{"compound": "bond-breaking step N2H4* → NH2NH* + hydrogen adatom on molybdenum (110) with a preadsorbed N(CH3)2 density of 4.5 nm⁻²", "system": "in-plane cell area 1.12 nm²", "method": "harmonic transition-state theory on r2SCAN+rVV10//rev-vdW-DF2", "remark": "the same calculation in rev-vdW-DF2 missed its lab check on clean surfaces' barriers; the layer rearranges into a higher form than its reference, and a lower one may exist; any barrier to entering the layer is left out", "log10 of the reactive sticking probability at 300 °C, assuming no blocking by the layer": -0.4}
{"compound": "reaction H2* → 2 H* on Si-terminated Mo3Si(110) precovered with 17.7 H per nm²", "system": "in-plane cell area 1.35 nm²", "method": "harmonic transition-state theory on rev-vdW-DF2", "remark": "this method missed its lab check on clean surfaces' barriers; the layer rearranges into a higher form than its reference, and a lower one may exist; the search may have missed a lower arrangement of the layer", "log10 of the reactive sticking probability at 300 °C, assuming no blocking by the layer": -4.8}
{"compound": "Si3H8* splitting into SiH3SiH2* and SiH3* on the (111) facet of C54-TiSi2, Si-terminated, with 3.7 N(CH3)2 per nm² preadsorbed", "system": "in-plane cell area 1.36 nm²", "method": "harmonic transition-state theory on RPBE//rev-vdW-DF2", "remark": "the layer rearranges into a higher form than its reference, and a lower one may exist; a lower path, on which other bonds change too, may exist; any barrier to entering the layer is left out", "log10 of the reactive sticking probability at 300 °C, assuming no blocking by the layer": -28.9}
{"compound": "SiH3N(CH3)2(ads) → SiH2N(CH3)2(ads) + H(ads) on Si-terminated CoSi2(111), PF3-precovered at 1.8 nm⁻²", "system": "in-plane cell area 1.12 nm²", "method": "harmonic transition-state theory on RPBE//rev-vdW-DF2", "remark": "any barrier to entering the layer is left out; may be too fast, as any rise to the separated fragments isn't counted", "log10 of the reactive sticking probability at 300 °C, assuming no blocking by the layer": -12.8}
{"compound": "bond-breaking step Ir(CH2CHCH2)3* → Ir(CH2CHCH2)2(CH2CHCH)* + hydrogen adatom on iridium (211) with a preadsorbed CO density of 7.7 nm⁻²", "system": "in-plane cell area 1.82 nm²", "method": "harmonic transition-state theory on r2SCAN+rVV10//rev-vdW-DF2", "remark": "the same calculation in rev-vdW-DF2 missed its lab check on clean surfaces' barriers; any barrier to entering the layer is left out; may be too fast, as any rise to the separated fragments isn't counted", "log10 of the reactive sticking probability at 300 °C, assuming no blocking by the layer": 0.0}
{"compound": "the reaction Ru(hfac)2(CO)2* → Ru(CF3C(O)CC(CF3)O)(hfac)(CO)2* + H* on Ru(0001) precovered with 3.8 NH per nm²", "system": "1.59 nm² cell, hfac: hexafluoroacetylacetonate", "method": "harmonic transition-state theory on rev-vdW-DF2", "remark": "this method missed its lab check on clean surfaces' barriers; any barrier to entering the layer is left out; may be too fast, as any rise to the separated fragments isn't counted", "log10 of the reactive sticking probability at 300 °C, assuming no blocking by the layer": 0.0}
{"compound": "the reaction Rh(EtCp)(cod)* → Rh(cyclo[CH2CH2CHCHCH2CHCHCH])(EtCp)* + H* on Rh(111) precovered with 5.7 CO per nm²", "system": "1.57 nm² cell, cod: 1,5-cyclooctadiene", "method": "harmonic transition-state theory on rev-vdW-DF2", "remark": "this method missed its lab check on clean surfaces' barriers; the barrier may be too high, as the path starts above the reactants' lowest state; any barrier to entering the layer is left out; may be too fast, as any rise to the separated fragments isn't counted", "log10 of the reactive sticking probability at 300 °C, assuming no blocking by the layer": 0.0}
{"compound": "the reaction Si2Cl6* → SiCl2SiCl3* + Cl* on Ni/Si-terminated NiSi(111) precovered with 0.6 iPr-dad per nm²", "system": "1.54 nm² cell, iPr-dad: 1,4-diisopropyl-1,4-diazabutadiene", "method": "harmonic transition-state theory on RPBE//rev-vdW-DF2", "remark": "may be too fast, as any rise to the separated fragments isn't counted", "log10 of the reactive sticking probability at 300 °C, assuming no blocking by the layer": -17.6}
{"compound": "reaction Cu(Me-amd)* → Cu(CH3NC(CH3)NCH2)* + H* on Al-terminated θ-CuAl2(001) precovered with 21.9 Cu per nm²", "system": "1.46 nm² cell, Me-amd: N,N'-dimethylacetamidinate", "method": "harmonic transition-state theory on optB88-vdW//rev-vdW-DF2", "remark": "the same calculation in rev-vdW-DF2 missed its lab check on clean surfaces' barriers; the layer has a lower arrangement that the search missed; the surface itself rearranges; counts from the reactant's rearranged layer; the top may be too high, as its layer is in a higher form than the reactant's; the layer is metastable; may be too fast, as any rise to the separated fragments isn't counted", "log10 of the reactive sticking coefficient at 300 °C": 0.0}
{"compound": "reaction AlH3(N(CH3)3)* → AlH3* + N(CH3)3* on Al-terminated Al3Ti(110) precovered with 10.0 Cl per nm²", "system": "in-plane cell area 1.4 nm²", "method": "harmonic transition-state theory on optB88-vdW//rev-vdW-DF2", "remark": "the same calculation in rev-vdW-DF2 missed its lab check on clean surfaces' barriers; the layer has a lower arrangement that the search missed; the barrier may be too high, as the path starts above the reactants' lowest state; the saddle has no imaginary mode on a rigid slab; the surface itself rearranges; the layer rearranges into a higher form than its reference, and a lower one may exist; may include a further rebuilding of the surface; may be too fast, as any rise to the separated fragments isn't counted", "log10 of the reactive sticking probability at 300 °C, assuming no blocking by the layer": -10.0}
{"compound": "reaction AlH3(N(CH3)3)* → AlH3* + N(CH3)3* on Al-terminated RuAl(100) precovered with 2.5 Me-amd per nm²", "system": "1.61 nm² cell, Me-amd: N,N'-dimethylacetamidinate", "method": "harmonic transition-state theory on optB88-vdW//rev-vdW-DF2", "remark": "the same calculation in rev-vdW-DF2 missed its lab check on clean surfaces' barriers; any barrier to entering the layer is left out; only an estimate, as no saddle converged; may be too fast, as any rise to the separated fragments isn't counted", "log10 of the reactive sticking probability at 300 °C, assuming no blocking by the layer": 0.0}
{"compound": "reaction SiCl4* → SiCl3* + Cl* on Si-terminated MnP-type RhSi(011) (axes b < a < c) precovered with 3.8 CH2CHCH2 per nm²", "system": "in-plane cell area 1.58 nm²", "method": "harmonic transition-state theory on r2SCAN+rVV10//rev-vdW-DF2", "remark": "the same calculation in rev-vdW-DF2 missed its lab check on clean surfaces' barriers; counts from the reactant's rearranged layer; the top may be too high, as its layer is in a higher form than the reactant's; the barrier may be too low, as DFT didn't follow the whole path; may be too fast, as any rise to the separated fragments isn't counted", "log10 of the reactive sticking probability at 300 °C, assuming no blocking by the layer": -16.4}
{"compound": "TaCl5(ads) → TaCl4(ads) + Cl(ads) on Si-terminated TaSi2(10-12), N(CH3)2-precovered at 3.9 nm⁻²", "system": "in-plane cell area 1.53 nm²", "method": "harmonic transition-state theory on RPBE//rev-vdW-DF2", "remark": "the layer rearranges into a higher form than its reference, and a lower one may exist; the barrier may be far too high, as the top wasn't joined to the reactant; no saddle, as the path falls straight to the products; may be too fast, as any rise to the separated fragments isn't counted", "log10 of the reactive sticking probability at 300 °C, assuming no blocking by the layer": -39.0}
{"compound": "reaction TiCpCl3* → Ti(cyclo[CCHCHCHCH])Cl3* + H* on Al-terminated γ-TiAl(110) precovered with 6.6 H per nm²", "system": "in-plane cell area 1.37 nm²", "method": "harmonic transition-state theory on RPBE//rev-vdW-DF2", "remark": "the layer has a lower arrangement that the search missed; counts from the reactant's rearranged layer; the top may be too high, as its layer is in a higher form than the reactant's; may be too fast, as any rise to the separated fragments isn't counted", "log10 of the reactive sticking probability at 300 °C, assuming no blocking by the layer": -12.6}
{"compound": "*Co(CO)3(NO) → *Co(CO)3 + *NO on CoAl(110) (Al/Co-terminated, Co precoverage 17.6 nm⁻²)", "system": "in-plane cell area 0.91 nm²", "method": "harmonic transition-state theory on optB88-vdW//rev-vdW-DF2", "remark": "the same calculation in rev-vdW-DF2 missed its lab check on clean surfaces' barriers; no saddle was found on the path; may be too fast, as any rise to the separated fragments isn't counted", "log10 of the reactive sticking coefficient at 300 °C": 0.0}
{"compound": "splitting of Al(CH3)2Cl* into Al(CH3)Cl* and CH3* on the aluminum-terminated (110) face of Al3Ta already carrying 15.1 adsorbed fluorine atoms per square nanometer", "system": "in-plane cell area 1.4 nm²", "method": "harmonic transition-state theory on optB88-vdW//rev-vdW-DF2", "remark": "the same calculation in rev-vdW-DF2 missed its lab check on clean surfaces' barriers; the layer has a lower arrangement that the search missed; the saddle has no imaginary mode on a rigid slab; the surface itself rearranges; counts from the reactant's rearranged layer; the search may have missed a lower arrangement of the layer; may include a further rebuilding of the surface; any barrier to entering the layer is left out; may be too fast, as any rise to the separated fragments isn't counted", "log10 of the reactive sticking probability at 300 °C, assuming no blocking by the layer": -7.3}